Calculations on the C-Ge pair (C(O)–Ge(Ga)) in monoclinic Ga₂O₃ (ground-state configuration in each charge state) with HSE06 (remark: the supercell may bias an open shell's anisotropy; not checked against measurements) yield a (+1/0) charge transition level above the VBM at -1.5% hydrostatic volume change of 3.073 eV, a (+1/0) charge transition level above the VBM at +1.5% hydrostatic volume change of 3.087 eV, a Fermi level above EV at which the stable charge state changes between +1 and 0, with -2% biaxial strain in the (001) plane of 2.835 eV, a Fermi level above EV at which the stable charge state changes between +1 and 0, with +2% biaxial strain in the (001) plane of 3.198 eV, an ε(+1/0) − E_VBM under [100] uniaxial stress at -1% strain of 3.002 eV and an ε(+1/0) − E_VBM under [100] uniaxial stress at +1% strain of 3.154 eV.
With HSE06, we obtain for the La-H pair (La(Hf)–Hᵢ) in zircon-type HfSiO₄ (charge +2, spin 1, about C1 symmetry, nucleus: H with 1 O at 0.99 Å and 1 La at 2.65 Å, part of the defect, 6.68 Å from the atom with the most spin) (remark: the defect's images may have set the spin's place) a smallest-magnitude principal value of the ¹H hyperfine tensor of -0.17 MHz, a ¹H principal hyperfine coupling constant (intermediate in magnitude) of -0.22 MHz and a largest-magnitude principal value of the ¹H hyperfine tensor of 0.31 MHz.
With RPBE//r²SCAN+rVV10, we obtain for the etch step (*CH2)SiF(CH3)2 + HF(g) + H2O(g) → *CH3 + H2O(g) + SiF2(CH3)2(g) (HF breaking the last Si-C back bond, with H2O as the proton's relay) on SiO₂(101) surface in the α-cristobalite phase with a silanol number of 4.9 OH/nm² (single silanols) (cell area 1.63 nm²) (remark: not checked against measurements) a ΔE_ads of the co-adsorbed reactant pair (negative if favorable) of -0.79 eV, an energy of the separated products relative to the separated reactants of -1.53 eV, a ΔE_rxn (separated reactants → separated products, best site found) of -1.57 eV, a final-state energy relative to the separated reactants (products still adsorbed) of -1.63 eV and an E(both gaseous products desorbed) − E(both adsorbed) of 0.10 eV.
Calculations on interstitial Br (Brᵢ) in VSi₂ (vanadium silicide) (P6₂22, No. 180) (lowest-energy site, Br kicks out Si and occupies its site, Br coordinated by 5 V and 9 Si, host Si displaced off-lattice) with r2SCAN yield a Bader charge on Br of -0.71 e and a volume of the Br atom's Bader basin of 17.1 Å3.
Calculations on H grain-boundary diffusion in the (20-21)[1-210] symmetric tilt GB of HCP Ru with PBEsol (remark: the same calculation in r2SCAN missed its lab check) yield an activation energy for diffusion along [1-210] (including any defect formation energy) of 0.10 eV, an activation energy for diffusion along [10-1-4] (including any defect formation energy) of 0.95 eV, an activation energy in the easiest direction minus the bulk value of -0.48 eV and an activation energy of the triple product sδD_gb minus that of bulk diffusion (easiest direction) of -0.75 eV.
Calculations on a Cu-on-Si substitution (Cu(Si)) in zinc-blende SiGe (F-43m, No. 216) (ordered alloy, total magnetic moment 0 μB for q = -1 and 1 μB for q = -2) with HSE06 (remark: the spin is unsure) yield a generalized coordinate change ΔQ, charge states -1/-2 of 1.76 amu^½ Å and a maximum displacement of any atom between the q = -1 and q = -2 geometries of 0.07 Å.
With ωB97X-D3(BJ), we obtain for the encounter complex of Mo(C₆H₆)(CO)₂ and SiH₂Cl₂ en route to the oxidative-addition product Mo(SiH₂Cl)(C₆H₆)Cl(CO)₂ in the gas phase (spin singlet) an entropy with respect to the infinitely separated reactants (298 K, 1 bar) of -182.7 J/(mol K), an additional inter-reactant Mo–H bond distance of 1.72 Å, a bond order (Mayer) of the additional Mo···H bonding interaction between the reactants of 0.58 and a q_Hirshfeld (first reactant fragment) of 0.32 e.
With r²SCAN+rVV10 on r²SCAN geometries, we obtain for interstitial La in amorphous CaMgSi₂O₆ (Fermi level in the centre of the gap) (remark: not checked against measurements; a learned potential made the glass) a preferred charge state of 3 e.